{"compound": "bare amorphous Al2O3", "system": "surface Al atom (bonded to 3 O, and to O of the adsorbate; 0.2 Å below the adsorbate-free surface's top heavy atom) beside adsorbed atomic O, coverage 0.90 per nm²", "method": "r2SCAN ΔSCF on r2SCAN+rVV10 geometries", "remark": "one small patch, and a learned potential made the glass", "core-level Al 2p3/2 binding-energy shift (relative to the substrate's own line) [eV]": -0.15, "initial-state part of the Al 2p3/2 shift (relative to the substrate's own line) [eV]": -0.65, "final-state (screening) part of the Al 2p3/2 shift (relative to the substrate's own line) [eV]": 0.50}